NaBaSF (P4/nmm, #129) by r²SCAN+D3(BJ) -> theoretical Eg 4.0 eV
Ti2CoGa3 (P4/mmm, #123) by DFT-r2SCAN -> net magnetization 0.1 μ_B/atom
Pb5SnS5Se (P3m1, #156), +3.6% biaxial strain parallel to (0001) by AM05 -> E(ε) − E(0) 16.02 meV atom⁻¹, mean biaxial stress (tension positive) 2.660 GPa
Au2In2BiSb (P-4m2), +3% biaxial strain in the (001) plane, other dimensions held by r²SCAN+SOC -> DOS within ~0.2 eV of EF 0.405 states/eV per atom, E(ε) − E(0) 21.45 meV atom⁻¹, mean biaxial stress (tension positive) 4.023 GPa